Computed values

amorphous SiO2 surface with an OH density of 4.1 nm⁻², (tert-butylimido)tris(dimethylamido)tantalum adsorbed, 1.45 nm² of surface per supercell; transition-state theory on r²SCAN+rVV10 (remark: not checked against measurements; one patch of a glass that a learned potential made; the slab has a lower form); Arrhenius E_a for molecular desorption at 250 °C: 1.33 eV; log10 A (s⁻¹), molecular desorption, 250 °C: 20.2; lg(k_des/s⁻¹), molecular desorption, T = 150 °C: 4.3; lg(k_des/s⁻¹), molecular desorption, T = 250 °C: 7.4; lg(k_des/s⁻¹), molecular desorption, T = 350 °C: 9.4; lg(k_des/s⁻¹), molecular desorption, T = 450 °C: 10.9
amorphous Si3N4 surface with 4.3 NH2 nm⁻² and 4.3 NH nm⁻², (cyclopentadienyl)tris(dimethylamido)hafnium adsorbed on a full inhibitor layer of butyltrihydroxysilane (bound by Si(nBu)(OH)3 + NH2* → SiC4H11O3* + NH3; 3.4 per nm²), less one molecule per cell,, 1.16 nm² of surface per supercell; transition-state theory on HSE06-D3(BJ)//r²SCAN+rVV10 (remark: not checked against measurements; one patch of a glass that a learned potential made; the reference layer relaxed to a lower form; the slab has a lower form; with estimated vibrations); Arrhenius E_a for molecular desorption at 250 °C: 1.05 eV; lg(k_des/s⁻¹), molecular desorption, T = 150 °C: 6.6; lg(k_des/s⁻¹), molecular desorption, T = 250 °C: 9.0; lg(k_des/s⁻¹), molecular desorption, T = 350 °C: 10.6